Task: estimate the r2SCAN result for substitutional In on the Al site (In_{Al}) in intermetallic PtCuAl4 [#97] (sublattice concentration 1/16).
Answer: N(E) within ~0.4 eV of E_F 0.334 states/eV per atom

Q: What does PBE give for the (001) surface of anatase HfO2 [I41/amd] (10.6 Å film)?
A: The E_vac − E_VBM is 5.89 eV.

Q: What does PBE give for a (10-10)-oriented intermetallic AuAg surface [#166] (5.9 Å thick film)?
A: The average nearest-neighbor distance is 2.840 Å, the slab thickness between the outermost nuclei is 4.931 Å and the shortest interatomic contact is 2.826 Å.

Q: What does PBE give for substitutional As on the Ge site (As_{Ge}) in CGeSi6 [#156] (sublattice concentration 1/4)?
A: The unit-cell parameter a is 3.705 Å, the c is 12.31 Å, the average distance from the dopant site to its 4 nearest neighbors is 2.395 Å and the per-atom volume change ΔV/V_0 is 0.138 %.

Task: estimate the PBE result for Mg2Ge2As3P [#5].
Answer: theoretical VBM–CBM gap 0.80 eV

Task: estimate the PET-MAD-S 1.6+D3(BJ) (machine-learned potential) result for MoSeTe [#12].
Answer: VRH shear modulus G 27.24 GPa, E_Hill 65.37 GPa and ν_VRH 0.200

Task: estimate the LDA result for a (001)-oriented C49 titanium disilicide surface (7.2 Å thick film).
Answer: work function 4.66 eV
Experimentally, TiSi2 (Fddd) has a work function of 3.95 eV.

Task: estimate the PBE result for a (100)-oriented ordered Hf0.5Ti0.5O2 surface [#51] (7.8 Å thick film).
Answer: surface formation energy 0.72 J m⁻²